gaseous SiH3Ph, name: phenylsilane | binary-encounter-Bethe (BEB) theory on Hartree-Fock orbitals with an ωB97M-V threshold (remark: not checked against measurements) | maximum total EI cross section: 16.5 Å² | E(σ_max) for electron-impact ionization: 70 eV
gaseous RuH3, name: ruthenium trihydride | binary-encounter-Bethe (BEB) theory on Hartree-Fock orbitals with an ωB97M-V threshold (remark: not checked against measurements; Hartree-Fock's electronic state may differ from DFT's) | maximum total EI cross section: 7.11 Å² | E(σ_max) for electron-impact ionization: 68 eV
gaseous BMe2(OCH2CF3), name: dimethyl(2,2,2-trifluoroethoxy)borane | binary-encounter-Bethe (BEB) theory on Hartree-Fock orbitals with an ωB97M-V threshold (remark: not checked against measurements) | maximum total EI cross section: 14.6 Å² | E(σ_max) for electron-impact ionization: 94 eV
gaseous Mo(NtBu)2H, name: bis(tert-butylimido)hydridomolybdenum | binary-encounter-Bethe (BEB) theory on Hartree-Fock orbitals with an ωB97M-V threshold (remark: not checked against measurements; Hartree-Fock's electronic state may differ from DFT's) | maximum total EI cross section: 29.4 Å² | E(σ_max) for electron-impact ionization: 76 eV
gaseous ZnFCl, name: chlorofluorozinc | binary-encounter-Bethe (BEB) theory on Hartree-Fock orbitals with an ωB97M-V threshold (remark: not checked against measurements) | maximum total EI cross section: 6.55 Å² | E(σ_max) for electron-impact ionization: 90 eV
gaseous GeH2F2, name: difluorogermane | binary-encounter-Bethe (BEB) theory on Hartree-Fock orbitals with an ωB97M-V threshold | maximum total EI cross section: 5.19 Å²
gaseous SnCl2(OtBu), name: (tert-butoxo)dichlorotin | binary-encounter-Bethe (BEB) theory on Hartree-Fock orbitals with an ωB97M-V threshold (remark: not checked against measurements) | maximum total EI cross section: 20.8 Å² | E(σ_max) for electron-impact ionization: 74 eV
gaseous Mo(PF3)2, name: bis(trifluorophosphine)molybdenum | binary-encounter-Bethe (BEB) theory on Hartree-Fock orbitals with an ωB97M-V threshold (remark: not checked against measurements; Hartree-Fock's electronic state may differ from DFT's; a ground state's spin is unsure) | maximum total EI cross section: 15.9 Å² | E(σ_max) for electron-impact ionization: 96 eV
gaseous AlMe2(acac), name: (acetylacetonato)dimethylaluminium | binary-encounter-Bethe (BEB) theory on Hartree-Fock orbitals with an ωB97M-V threshold (remark: not checked against measurements) | maximum total EI cross section: 22.0 Å² | E(σ_max) for electron-impact ionization: 78 eV
gaseous AlHCl, name: chlorohydridoaluminium | binary-encounter-Bethe (BEB) theory on Hartree-Fock orbitals with an ωB97M-V threshold (remark: not checked against measurements) | maximum total EI cross section: 7.03 Å² | E(σ_max) for electron-impact ionization: 58 eV
gaseous Mo(NH2)4, name: tetraamidomolybdenum | binary-encounter-Bethe (BEB) theory on Hartree-Fock orbitals with an ωB97M-V threshold (remark: not checked against measurements; Hartree-Fock's electronic state may differ from DFT's) | maximum total EI cross section: 16.6 Å² | E(σ_max) for electron-impact ionization: 75 eV
gaseous ZnMe(nBu), name: butyl(methyl)zinc | binary-encounter-Bethe (BEB) theory on Hartree-Fock orbitals with an ωB97M-V threshold (remark: not checked against measurements) | maximum total EI cross section: 16.7 Å² | E(σ_max) for electron-impact ionization: 76 eV